Ru2SiS4 in Fd-3m by HSE06 -> computed least direct gap 0.88 eV, computed band gap with spin-orbit coupling 0.47 eV